Simulation summary

crystal  system  theory  remark  energy of the corresponding bulk at the same strain with respect to unstrained monoclinic (P21/c) bulk [meV per cation]
a free-standing (011) film of 8 cation layers cut from polar orthorhombic (Pca21) ZrO2  polar axis c, at -1.5% biaxial strain, bare, faces named by its polarization as cut  PBEsol on r2SCAN+rVV10 geometries  not checked against measurements  63.0
free-standing HfO2 slab (parent phase: polar orthorhombic Pca21, orientation: (101), cation layers: 8)  polarization axis c, +3% applied biaxial strain, adsorbate-free  r2SCAN on r2SCAN+rVV10 geometries  not checked against measurements  118.9